Calculated properties

Formula  Symmetry  System  Theory  Result
cubic PtSbTe  P213, #198  -  DFT (PBEsol)  density of states N(E) averaged over approximately E_F ± 0.4 eV 0.469 states/eV per atom
ZrNbFe2P2  Pmn21  -  HSE06 hybrid DFT  density of states N(E) averaged over approximately E_F ± 0.4 eV 0.400 states/eV per atom
hexagonal La3ZrSb5  P63/mcm, #193  -  r2SCAN meta-GGA  density of states N(E) averaged over approximately E_F ± 0.4 eV 0.313 states/eV per atom
orthorhombic Fe6Co3PtNi2  Imm2, #44  neutral Pt-on-Co antisite (PtCo) (site 3 of 3), 36-atom supercell  DFT (PBEsol)  density of states N(E) averaged over approximately E_F ± 0.4 eV 1.171 states/eV per atom; degree of spin polarisation around E_F -18.71 %; total spin magnetic moment of the cell 62.67 μ_B; maximum spin magnetic moment on a single atom 2.599 μ_B
Mg6CrMnO8  P4/mmm  -  DFT (PBEsol)  density of states N(E) averaged over approximately E_F ± 0.4 eV 0.154 states/eV per atom; degree of spin polarisation around E_F -25.48 %; maximum spin magnetic moment on a single atom 4.024 μ_B
monoclinic WTiSn2S8  C2/m, #12  neutral Sn vacancy defect (VSn), 24-atom supercell  DFT-LDA  density of states N(E) averaged over approximately E_F ± 0.4 eV 0.390 states/eV per atom
monoclinic SnGe2  Cm, #8  As substitutional on Ge (AsGe) (site 6 of 8), 1/24 substitution  DFT-LDA  density of states N(E) averaged over approximately E_F ± 0.4 eV 0.165 states/eV per atom
Sc5GeTe5  C2/m  -  r2SCAN+SOC  density of states N(E) averaged over approximately E_F ± 0.4 eV 0.306 states/eV per atom
trigonal K2MgCoH6  P-3, #147  neutral H vacancy defect (VH), 30-atom supercell  DFT (PBEsol)  density of states N(E) averaged over approximately E_F ± 0.4 eV 0.223 states/eV per atom
monoclinic Sr5Zn6  C2/m, #12  -  vdW-DF-cx  density of states N(E) averaged over approximately E_F ± 0.4 eV 0.805 states/eV per atom
tetragonal TiZn  P4/mmm, #123  Ta substitutional on Ti (TaTi), 1/16 substitution  r2SCAN meta-GGA  density of states N(E) averaged over approximately E_F ± 0.4 eV 0.909 states/eV per atom
Nb2IrAl3  P63/mmc  -  HSE06 hybrid DFT  density of states N(E) averaged over approximately E_F ± 0.4 eV 0.426 states/eV per atom